First-principles data

r²SCAN predicts that CsCl-type MgY has a root-mean-square displacement of Y along one axis at 298 K of 0.108 Å and a root-mean-square displacement of Mg along one axis at 298 K of 0.117 Å.
r²SCAN predicts that L12 Mn3Ge has a root-mean-square displacement of Mn along one axis at 298 K of 0.077 Å and a root-mean-square displacement of Ge along one axis at 298 K of 0.075 Å.
r²SCAN+U predicts that FeVO4·H2O [P-1, #2] has a root-mean-square displacement of Fe along one axis at 298 K of 0.078 Å, a root-mean-square displacement of V along one axis at 298 K of 0.072 Å, a root-mean-square displacement of O along one axis at 298 K of 0.106 Å and a root-mean-square displacement of H along one axis at 298 K of 0.190 Å.
r²SCAN gives CaP6N12H4 [Cmce, #64] a root-mean-square displacement of Ca along one axis at 298 K of 0.084 Å, a root-mean-square displacement of P along one axis at 298 K of 0.060 Å, a root-mean-square displacement of N along one axis at 298 K of 0.078 Å and a root-mean-square displacement of H along one axis at 298 K of 0.167 Å.
r²SCAN+U gives CoBa3Sb2O9 [P-3m1, #164] a root-mean-square displacement of Ba along one axis at 298 K of 0.072 Å, a root-mean-square displacement of Co along one axis at 298 K of 0.069 Å, a root-mean-square displacement of Sb along one axis at 298 K of 0.051 Å and a root-mean-square displacement of O along one axis at 298 K of 0.087 Å.
r²SCAN gives SrBa3Si2 [Pmc21, #26] a root-mean-square displacement of Ba along one axis at 298 K of 0.139 Å, a root-mean-square displacement of Sr along one axis at 298 K of 0.158 Å and a root-mean-square displacement of Si along one axis at 298 K of 0.137 Å.
r²SCAN predicts that La6TeO12 [R-3, #148] has a root-mean-square displacement of La along one axis at 298 K of 0.070 Å, a root-mean-square displacement of Te along one axis at 298 K of 0.058 Å and a root-mean-square displacement of O along one axis at 298 K of 0.087 Å.
r²SCAN gives WNa3KO5 [C2/m, #12] a root-mean-square displacement of K along one axis at 298 K of 0.125 Å, a root-mean-square displacement of Na along one axis at 298 K of 0.116 Å, a root-mean-square displacement of W along one axis at 298 K of 0.079 Å and a root-mean-square displacement of O along one axis at 298 K of 0.105 Å.
r²SCAN gives Ca6FeN5 [P63/mcm] a root-mean-square displacement of Ca along one axis at 298 K of 0.090 Å, a root-mean-square displacement of Fe along one axis at 298 K of 0.076 Å and a root-mean-square displacement of N along one axis at 298 K of 0.099 Å.
r²SCAN predicts that La4NS3Cl3 [P63mc] has a root-mean-square displacement of La along one axis at 298 K of 0.104 Å, a root-mean-square displacement of N along one axis at 298 K of 0.091 Å, a root-mean-square displacement of S along one axis at 298 K of 0.111 Å and a root-mean-square displacement of Cl along one axis at 298 K of 0.134 Å.
r²SCAN+rVV10 predicts that Sn2Mg2AsP3 [C2, #5] has a root-mean-square displacement of Mg along one axis at 298 K of 0.115 Å, a root-mean-square displacement of Sn along one axis at 298 K of 0.099 Å, a root-mean-square displacement of As along one axis at 298 K of 0.103 Å and a root-mean-square displacement of P along one axis at 298 K of 0.101 Å.
r²SCAN+rVV10 gives MgSb [Pbca, #61] a root-mean-square displacement of Mg along one axis at 298 K of 0.134 Å and a root-mean-square displacement of Sb along one axis at 298 K of 0.118 Å.
r²SCAN gives Nb2Li2SeS3 [P3m1, #156] a root-mean-square displacement of Li along one axis at 298 K of 0.132 Å, a root-mean-square displacement of Nb along one axis at 298 K of 0.062 Å, a root-mean-square displacement of Se along one axis at 298 K of 0.070 Å and a root-mean-square displacement of S along one axis at 298 K of 0.072 Å.
r²SCAN predicts that Ho4Na5Si4O16F [I-4, #82] has a root-mean-square displacement of Na along one axis at 298 K of 0.124 Å, a root-mean-square displacement of Ho along one axis at 298 K of 0.065 Å, a root-mean-square displacement of Si along one axis at 298 K of 0.064 Å, a root-mean-square displacement of O along one axis at 298 K of 0.087 Å and a root-mean-square displacement of F along one axis at 298 K of 0.099 Å.
r²SCAN predicts that InAl3B4O12 [R32, #155] has a root-mean-square displacement of In along one axis at 298 K of 0.067 Å, a root-mean-square displacement of Al along one axis at 298 K of 0.057 Å, a root-mean-square displacement of B along one axis at 298 K of 0.062 Å and a root-mean-square displacement of O along one axis at 298 K of 0.068 Å.
r²SCAN predicts that Ti5GeSb2 [I4/mcm] has a root-mean-square displacement of Ti along one axis at 298 K of 0.074 Å, a root-mean-square displacement of Ge along one axis at 298 K of 0.070 Å and a root-mean-square displacement of Sb along one axis at 298 K of 0.072 Å.